Computed values

With DFT (r2SCAN), we obtain for a substitutional Se impurity at the O site in corundum-type Ga<sub>2</sub>O<sub>3</sub> a QTAIM charge of the Se atom with the defect in the +6 charge state of 1.92 e, a QTAIM charge of the Se atom with the defect in the +5 charge state of 1.50 e, a QTAIM charge of the Se atom with the defect in the +4 charge state of 1.01 e and a QTAIM charge of the Se atom with the defect in the 0 charge state of -0.81 e.